formula & symmetry & system & functional & remark & enthalpy of formation [eV per atom] & experiment \\
\hline
trigonal KOsAlH6 & P312 & - & LDA & doubtful: it includes the strain energy of another functional's geometry & -0.35 & - \\
tetragonal CaSnNb2O8 & I-4m2 & - & HSE06 & - & -2.42 & - \\
trigonal BaSrZn6In & P-3m1 & ordering with P-3m1 symmetry, 0% of pairs unlike & r²SCAN & - & -0.22 & - \\
BiAgSeTe & R-3m & - & PBEsol & - & -0.18 & - \\
tetragonal Hf5As4 & I4/m & - & BEEF-vdW & - & -0.72 & - \\
VSb3Te8 & R-3m & - & rev-vdW-DF2 & - & -0.09 & - \\
monoclinic Ba3TaS6 & C2/m & - & r²SCAN & - & -1.73 & - \\
monoclinic Sn4PbCdSe6 & C2/m & - & r²SCAN & - & -0.49 & - \\
trigonal Be2Hg6S5Se3 & P3m1 & - & vdW-DF2 & - & -0.18 & - \\
cubic Li6PO5I & F-43m & - & LDA & - & -2.38 & - \\
rhombohedral RaMoF6 & R-3m & - & PBEsol & - & -3.00 & - \\
Ti8Sn & I4/mmm & - & r²SCAN & - & -0.13 & - \\
monoclinic FePt3Ni8 & P2/m & - & r²SCAN & doubtful: it includes the strain energy of another functional's geometry & -0.13 & - \\
tetragonal Cu2ZnGeS4 & P-42m & - & PET-OMAD-S (machine-learned potential) & - & -0.49 & - \\
tetragonal Cs2BaCdAs2 & I4mm & - & PBEsol & - & -0.57 & - \\
CoNi3Ge2Si2 & Pm & - & PBEsol & - & -0.47 & - \\
cubic TaNbW2 & Fm-3m & - & vdW-DF2 & - & -0.08 & - \\
rhombohedral KTiTe2 & R3m & - & LDA & doubtful & -0.86 & - \\
orthorhombic Mg2HgS2Te & Cmc21 & - & r²SCAN & - & -1.05 & - \\
orthorhombic Zn6Se4TeS & C222 & - & r²SCAN & - & -0.80 & - \\
trigonal Cd7BeS6Se2 & P3m1 & - & HSE06 & - & -0.74 & - \\
MgAg2GeSe4 & P1 & - & PBEsol & - & -0.41 & - \\
orthorhombic Ga2Te3 & Fmm2 & - & LDA & doubtful: it includes the strain energy of another functional's geometry & -0.14 & Ga2Te3 (α, F-43m): formation enthalpy = -0.495 eV/atom \\
NbAg2 & P6/mmm & - & HSE06 & - & 0.30 & - \\
orthorhombic BaSn6 & Cmcm & - & LDA & doubtful: it includes the strain energy of another functional's geometry & -0.25 & - \\
monoclinic NbMoCo & Cm & ordered variant in Cm & r²SCAN & doubtful: it includes the strain energy of another functional's geometry & 0.22 & - \\
tetragonal Ta2TiMo5 & I4/mmm & - & r²SCAN & - & -0.15 & - \\
tetragonal Y6Sc2CN & P4/mmm & - & OFR2 & - & -0.40 & - \\
tetragonal Bi2GeTe4 & I-4m2 & - & PBEsol & - & -0.05 & Bi2GeTe4 (R-3m): formation enthalpy = -149.8 kJ/mol (298 K, EMF) \\
tetragonal NdIrAs & I41md & - & SevenNet-l3i5 (machine-learned potential) & - & -1.00 & - \\
monoclinic ZnSiPSb & Cc & - & MACE-MPA-0 (machine-learned potential) & - & -0.12 & - \\
trigonal BiGaWO6 & P312 & - & LDA & - & -2.14 & - \\